Calculated properties

| Formula | Symmetry | System | Method | E_vac − E_F [eV] |
|---|---|---|---|---|
| scandium digermanide (ScGe2) | Cmcm | (150) slab | LDA | 4.38 |
| orthorhombic dicobalt phosphide (101) surface | - | - | r2SCAN | 4.70 |
| Y3Rh4Hg (11-26) surface | R-3m | - | PBEsol | 3.51 |
| PdCd6 | Cmcm | (112) surface | r2SCAN | 4.03 |
| titanium arsenide (TiAs) | P6_3/mmc | (10-10) slab | r2SCAN | 4.38 |
| protactinium diphosphide (PaP2) | P4/nmm | (001) slab | r2SCAN+rVV10 | 4.78 |
| TaNb2C2 (01-15) surface | R-3m | - | r2SCAN | 4.05 |
| Ti6CrCo5 | Cmmm | (132) surface | r2SCAN | 4.28 |